MgO₄Sn₃ in Amm2, orthorhombic, nanosheet, 1L | RPBE+D3 (remark: doubtful: it includes the strain energy of another functional's geometry) | enthalpy of formation: -1.4 eV per atom
orthorhombic PtSi in Pnma, orthorhombic, (001) surface plane, 9.0 Å thick film | PBE | surface formation energy: 1.4 J/m²
CNTi₂ in R3̄m, rhombohedral | rev-vdW-DF2 | N(E) within ~0.4 eV of EF: 0.326 states/eV per atom
hexagonal close-packed Li, (0001) surface plane, 20.0 Å thick film | LDA | N(E) within ~0.2 eV of EF: 0.513 states/eV per atom
rock salt InN, (001) surface plane, 4.6 Å thick film | PBE | N(E) within ~0.2 eV of EF: 0.098 states/eV per atom
BaHfO₆SrTi in F4̄3m, cubic | PBE | Debye temperature derived from elastic moduli: 534.5 K
Pd in Fd-3m, (001) surface, 6.6 Å film | SevenNet-0 (machine-learned potential) | surface formation energy: 1.5 J/m² [experiment: Pd (fcc, Fm-3m): mean surface energy 2.1 J/m²]
Lu2IrAgBi2 in R3m, Ru substituting for Ir, 1 in 4 | SCAN | N(E) within ~0.4 eV of EF: 0.195 states/eV per atom
Janus SSeSn, nanosheet, 5L | PBE+D3(BJ) (remark: doubtful) | ionisation energy: 6.4 eV
Sr2MgB2O6 in C2/m | PBE | minimum interatomic distance: 1.380 angstrom
GeSi3O8 in Cmmm, Nb substituting for Ge, 1 in 4 | PBE | total magnetization of the cell: 1 μ_B | largest atomic spin magnetic moment: 0.456 μ_B
Ca₂HN in P3̄m1, trigonal, (101̄0) surface plane, 9.0 Å thick film | LDA | electron affinity χ: 1.6 eV
CN₂V₂Zr in P3m1, trigonal, (112̄0) surface plane, 6.1 Å thick film | r²SCAN | WF: 3.4 eV
Lu2AlGaO6 in R3 | PBEsol | static εr: 15
HfN₃TiZr in P3m1, trigonal, V_N⁰ (next to 3 Ti and 3 Zr), simulation box of 24 atoms | PBE | N(E) within ~0.4 eV of EF: 0.384 states/eV per atom
InAlAs2 in R3m, neutral Al-on-As antisite (next to 1 Al and 3 In), 32-atom cell | RPBE (remark: doubtful) | total magnetization of the cell: 0.149 μ_B | largest atomic spin magnetic moment: 0.011 μ_B
GaAlB2N4 in Cm, (010) surface, 5.7 Å film | PBE | ionisation energy: 5.4 eV
S₄Sn₃Te₄Ti in C2/m, monoclinic | LDA | theoretical energy gap: 0.0 eV
CdMgO₃Zn in Imm2, orthorhombic, (100) surface plane, 10.0 Å thick film | LDA | ionisation energy: 5.9 eV
MoO₆W in Pm, monoclinic | LDA (remark: doubtful) | hole eff. mass (directional harmonic avg.): 1.748 mₑ
GeO₄Si in Cmmm, orthorhombic, (100) surface plane, 9.1 Å thick film | LDA | electron affinity χ: 5.8 eV
O₂Ti₃ in R3̄c, rhombohedral, (101̄1) surface plane, 6.3 Å thick film | PBE | WF: 2.8 eV
CuMn₄ in R3̄m, rhombohedral | PET-OMat-S (machine-learned potential) | mean atomic volume: 11 Å³ per atom
orthorhombic LaO₃Sc, (100) surface plane, 8.6 Å thick film | PBE | electron affinity χ: 1.8 eV